DFT results

| compound | symmetry | system | method | remark | formation energy E_f [eV] |
|---|---|---|---|---|---|
| AgAuS2 | C2/m | neutral Au vacancy, 36-atom cell, from the pure elements | BLYP | doubtful: it includes the strain energy of another functional's geometry | 1.65 |
| ZrTiNb2N4 | P3m1 | neutral Ti on the Zr site, 32-atom cell, from the pure elements | r²SCAN | - | -0.05 |
| CuGa4AlO8 | F-43m | neutral Ga vacancy, 28-atom cell, from the pure elements | HSE | doubtful: it includes the strain energy of another functional's geometry | 5.88 |
| YbNi4Au | F-43m | neutral Ni vacancy, 24-atom cell, from the pure elements | MACE-MPA-0 (machine-learned potential) | - | 1.19 |
| Ca2MgGa3Al4 | P-4m2 | neutral Mg on the Ca site, 30-atom cell, from the pure elements | HSE | doubtful: it includes the strain energy of another functional's geometry | 1.76 |
| Zr2TiAl3 | P63/mmc | neutral Ti vacancy, 36-atom cell, from the pure elements | MACE-MPA-0 (machine-learned potential) | - | 1.41 |
| Pd3Ni | P4/mmm | neutral Pd vacancy (next to 12 Pd), 32-atom cell, Pd-rich | r²SCAN | - | 1.45 |
| Ge2STe | R3m | neutral S vacancy, 28-atom cell, from the pure elements | GGA-PBEsol | doubtful | 2.26 |
| SrCaCr2O8 | I-4m2 | neutral Cr vacancy (site 2 of 2), 36-atom cell, from the pure elements | r²SCAN+rVV10 | doubtful: it includes the strain energy of another functional's geometry | 15.29 |
| MgIn2GeO6 | R3 | neutral In vacancy (site 2 of 2), 40-atom cell, from the pure elements | SevenNet-0 (machine-learned potential) | - | 7.42 |
| AgNCO | R-3 | neutral C vacancy, 24-atom cell, from the pure elements | r²SCAN | - | 0.48 |
| YHBrI | - | neutral H vacancy in a sheet, 36-atom cell, from the pure elements | vdW-DF2 | doubtful: it includes the strain energy of another functional's geometry | 1.13 |
| Ru5Rh4Pt | Pm | neutral Ru vacancy (site 4 of 5), 40-atom cell, from the pure elements | GGA-PBEsol | - | 1.72 |
| In5S8 | I-4m2 | neutral S interstitial, 26-atom cell, S-rich | BEEF-vdW | doubtful: it includes the strain energy of another functional's geometry | -0.73 |
| RbTi5Se8 | C2/m | neutral Se vacancy (site 1 of 4), 28-atom cell, from the pure elements | HSE | doubtful: it includes the strain energy of another functional's geometry | 3.56 |
| Ca2Ag5Zn5 | Pmmm | neutral Ca vacancy (next to 6 Ag and 12 Zn), 24-atom cell, from the pure elements | r²SCAN | - | 2.45 |
| SrCo2Ga3 | Cmcm | neutral Sr vacancy, 24-atom cell, from the pure elements | PET-OMat-S (machine-learned potential) | - | 1.64 |
| michenerite (PdBiTe) | - | neutral interstitial H, 24-atom cell, from the pure elements | r²SCAN | - | 0.62 |
| Y2ScInO | P4/mmm | neutral Y on the In site, 30-atom cell, from the pure elements | GGA-PBEsol | - | 2.90 |
| Ti3VWC5 | R3m | neutral vanadium vacancy, 40-atom cell, from the pure elements | SCAN+rVV10 | doubtful: it includes the strain energy of another functional's geometry | 4.83 |
| Y6BiAs2S3 | P-1 | neutral S vacancy (site 2 of 2), 36-atom cell, from the pure elements | r²SCAN | - | 4.80 |
| VCuAl | I4mm | neutral V vacancy, 27-atom cell, from the pure elements | HSE | doubtful: it includes the strain energy of another functional's geometry | 1.55 |
| SiSbSe3 | - | neutral Sb vacancy in a sheet, 30-atom cell, from the pure elements | r²SCAN | doubtful | 1.79 |
| BaSn2Te3 | Pmc21 | neutral Sn on the Te site (next to 2 Ba and 4 Sn), 24-atom cell, from the pure elements | LAK | doubtful: it includes the strain energy of another functional's geometry | 2.22 |
| WMo3S6Se2 | Imm2 | neutral S on the Se site, 24-atom cell, from the pure elements | r²SCAN+rVV10 | - | -0.56 |
| Sc5Ti3N8 | R-3m | neutral N vacancy (next to 4 Sc and 2 Ti), 32-atom cell, from the pure elements | r²SCAN | - | 4.18 |
| IrAu2Zn5 | C2/m | neutral Zn-on-Au antisite, 32-atom cell, from the pure elements | GGA-PBEsol | - | 0.17 |
| CaZr2Pd9 | P4/mmm | neutral Pd vacancy (site 3 of 4), 24-atom cell, from the pure elements | HSE | doubtful: it includes the strain energy of another functional's geometry | 2.35 |
| V5GaB2 | I4/mcm | neutral interstitial H, 32-atom cell, from the pure elements | HSE | doubtful: it includes the strain energy of another functional's geometry | -1.11 |
| WMo3 | Pm-3n | neutral interstitial H, 32-atom cell, W-rich | r²SCAN-L | doubtful: it includes the strain energy of another functional's geometry | 0.29 |
| Pb2CdSe3 | P-3m1 | neutral Pb on the Cd site, 24-atom cell, from the pure elements | r²SCAN | - | 0.09 |
| Ti3MoSi4 | Cmc21 | neutral Ti on the Mo site, 32-atom cell, from the pure elements | MACE-MPA-0 (machine-learned potential) | - | -0.97 |